orthorhombic RhIrSr (No. 74) by MACE-MPA-0 (machine-learned potential) -> volume 19.5 Å³ per atom
WAl (Fd-3m) by vdW-DF3-opt1 -> volume 15.0 Å³ per atom